{"compound": "Al4NPAs2", "space_group": "P-4m2, #115", "method": "GFN1-xTB (tight binding)", "Voigt–Reuss–Hill shear modulus [GPa]": 28.06, "Hill Young's modulus E_H [GPa]": 74.18, "elastic stiffness c11 [GPa]": 132.9, "elastic stiffness c12 [GPa]": 38.29, "elastic stiffness c13 [GPa]": 52.28, "elastic stiffness c33 [GPa]": 82.45}
{"compound": "Ta3Co2Ga3", "space_group": "P-62m, #189", "method": "PET-OMat-S (machine-learned potential)", "Voigt–Reuss–Hill shear modulus [GPa]": 64.56, "Hill Young's modulus E_H [GPa]": 171.8, "elastic stiffness c11 [GPa]": 248.8, "elastic stiffness c12 [GPa]": 103.2, "elastic stiffness c13 [GPa]": 154.4, "elastic stiffness c33 [GPa]": 203.2}
{"compound": "Ir3CuN", "space_group": "Pm-3m, #221", "method": "PET-OMat-S (machine-learned potential)", "Voigt–Reuss–Hill shear modulus [GPa]": 87.82, "Hill Young's modulus E_H [GPa]": 235.7, "elastic stiffness c11 [GPa]": 399.8, "elastic stiffness c12 [GPa]": 172.6, "elastic stiffness c44 [GPa]": 73.87, "Hill-averaged Poisson ratio": 0.342}
{"compound": "Ag2CuIn", "space_group": "P4/mmm", "method": "MACE-MPA-0 (machine-learned potential)", "Voigt–Reuss–Hill shear modulus [GPa]": 21.81, "Hill Young's modulus E_H [GPa]": 60.00, "elastic stiffness c11 [GPa]": 97.71, "elastic stiffness c12 [GPa]": 78.75, "elastic stiffness c13 [GPa]": 67.45, "elastic stiffness c33 [GPa]": 99.65}
{"compound": "Lu6MoO12", "space_group": "R-3, #148", "system": "in the Sc6MoO12 lattice", "method": "r²SCAN", "Voigt–Reuss–Hill shear modulus [GPa]": 91.49, "Hill Young's modulus E_H [GPa]": 246.3, "elastic stiffness c11 [GPa]": 396.2, "elastic stiffness c12 [GPa]": 244.6, "elastic stiffness c13 [GPa]": 175.5}
{"compound": "Ca4ZnO5", "space_group": "I4, #79", "method": "MACE-MPA-0 (machine-learned potential)", "Voigt–Reuss–Hill shear modulus [GPa]": 61.62, "Hill Young's modulus E_H [GPa]": 153.8, "elastic stiffness c11 [GPa]": 188.9, "elastic stiffness c12 [GPa]": 79.31, "elastic stiffness c13 [GPa]": 57.17, "elastic stiffness c33 [GPa]": 158.3}
{"compound": "FePdNi6", "space_group": "P-6m2, #187", "method": "PET-OMat-S (machine-learned potential)", "Voigt–Reuss–Hill shear modulus [GPa]": 72.71, "Hill Young's modulus E_H [GPa]": 192.3, "elastic stiffness c11 [GPa]": 291.5, "elastic stiffness c12 [GPa]": 134.7, "elastic stiffness c13 [GPa]": 112.7, "elastic stiffness c33 [GPa]": 321.8}
{"compound": "NbMoCo6", "space_group": "P4/mmm, #123", "method": "MACE-MPA-0 (machine-learned potential)", "Voigt–Reuss–Hill shear modulus [GPa]": 100.5, "Hill Young's modulus E_H [GPa]": 259.1, "elastic stiffness c11 [GPa]": 303.4, "elastic stiffness c12 [GPa]": 168.7, "elastic stiffness c13 [GPa]": 155.9, "elastic stiffness c33 [GPa]": 285.3}
{"compound": "HfW2Sn", "space_group": "P21/m, #11", "method": "PET-OMat-S (machine-learned potential)", "Voigt–Reuss–Hill shear modulus [GPa]": 60.06, "Hill Young's modulus E_H [GPa]": 161.2, "Hill-averaged Poisson ratio": 0.342, "polycrystalline longitudinal sound velocity [km s⁻¹]": 4.147, "polycrystalline transverse sound velocity [km s⁻¹]": 2.031, "Debye temperature (elastic) [K]": 254.7}
{"compound": "Zr2N2BrI", "space_group": "Pmm2", "method": "r²SCAN+D3(BJ)", "Voigt–Reuss–Hill shear modulus [GPa]": 29.08, "Hill Young's modulus E_H [GPa]": 70.86, "Hill-averaged Poisson ratio": 0.218}
{"compound": "CHN5O3", "space_group": "Cc, #9", "method": "rVV10", "Voigt–Reuss–Hill shear modulus [GPa]": 9.04, "Hill Young's modulus E_H [GPa]": 22.70, "Hill-averaged Poisson ratio": 0.256}
{"compound": "TiRu5Al4", "space_group": "P4/mmm", "method": "PET-OMat-S (machine-learned potential)", "Voigt–Reuss–Hill shear modulus [GPa]": 97.18, "Hill Young's modulus E_H [GPa]": 250.2, "elastic stiffness c11 [GPa]": 309.1, "elastic stiffness c12 [GPa]": 139.9, "elastic stiffness c13 [GPa]": 139.3, "elastic stiffness c33 [GPa]": 309.3}
{"compound": "Sr2CoGe", "space_group": "R3m, #160", "system": "in the Sr2IrGe lattice", "method": "r²SCAN", "remark": "doubtful: differences from other cells or methods may come from unequal k-meshes, smearings or other settings", "Voigt–Reuss–Hill shear modulus [GPa]": 10.48, "Hill Young's modulus E_H [GPa]": 26.51, "elastic stiffness c11 [GPa]": 56.02, "elastic stiffness c12 [GPa]": 16.44, "elastic stiffness c13 [GPa]": 2.46, "elastic stiffness c33 [GPa]": 28.81}
{"compound": "Pb3Cl4Br2", "space_group": "P-3m1", "method": "PBEsol", "Voigt–Reuss–Hill shear modulus [GPa]": 11.11, "Hill Young's modulus E_H [GPa]": 30.47, "elastic stiffness c11 [GPa]": 54.76, "elastic stiffness c12 [GPa]": 30.95, "elastic stiffness c13 [GPa]": 35.44}
{"compound": "Ag2TlO4", "space_group": "I41/a, #88", "method": "MACE-MPA-0 (machine-learned potential)", "Voigt–Reuss–Hill shear modulus [GPa]": 29.72, "Hill Young's modulus E_H [GPa]": 80.86, "elastic stiffness c11 [GPa]": 160.4, "elastic stiffness c12 [GPa]": 85.20, "elastic stiffness c13 [GPa]": 65.95, "elastic stiffness c33 [GPa]": 125.9}
{"compound": "Cu5Ni3", "space_group": "Cmmm, #65", "method": "EAM (force field)", "Voigt–Reuss–Hill shear modulus [GPa]": 67.83, "Hill Young's modulus E_H [GPa]": 173.2, "Hill-averaged Poisson ratio": 0.277, "polycrystalline longitudinal sound velocity [km s⁻¹]": 4.960, "polycrystalline transverse sound velocity [km s⁻¹]": 2.756, "Debye temperature (elastic) [K]": 405.1}